{"formula": "MgLa₁₄Bi", "sg": "P4/mmm", "case": "point defect Mg(La)[0] (site 5 of 5), 32-atom cell", "xc": "LDA", "remark": "doubtful: the cells may differ in a second way, such as a distortion that only some of them made, so their differences needn't come from the stated change", "electronic density of states near the Fermi level (within about 0.4 eV) [states/eV per atom]": 1.285}
{"formula": "HfCo2B2", "sg": "I4/mmm", "case": "(100) surface, 3.4 Å film", "xc": "mBEEF", "E_vac − E_F [eV]": 4.26}
{"formula": "ordered Sn₀.₅Ge₀.₅Se", "sg": "Cm", "case": "point defect V(Se)[0] (site 3 of 8), 48-atom cell, from the pure elements", "xc": "PBEsol", "formation energy [eV]": 2.18}
{"formula": "silicon monotelluride (SiTe)", "sg": "P3̄m1", "case": "nanosheet, 1 layer", "xc": "r2SCAN", "electronic density of states near the Fermi level (within about 0.2 eV) [states/eV per atom]": 0.094}
{"formula": "ZnGaAlS₄", "sg": "I4̄", "xc": "HISS", "calculated maximum gap around the Fermi energy [eV]": 4.696, "calculated energy gap between occupied and unoccupied states [eV]": 4.696}
{"formula": "potassium tantalate (KTaO₃)", "sg": "C2/m", "case": "point defect V(K)[0], 30-atom cell", "xc": "r²SCAN+rVV10", "total magnetic moment per cell [μ_B]": 1, "maximum spin magnetic moment on a single atom [μ_B]": 0.478}
{"formula": "Ti₂RuPt₅", "sg": "Pbam", "case": "point defect V(Pt)[0] (site 3 of 3), 32-atom cell, from the pure elements", "xc": "r²SCAN+SOC", "remark": "doubtful: it includes the strain energy of another functional's geometry", "formation energy [eV]": 2.35}
{"formula": "TiPt₃S₃Te₄Se", "sg": "Cm", "xc": "rev-vdW-DF2", "atomic volume [Å3/atom]": 22.8}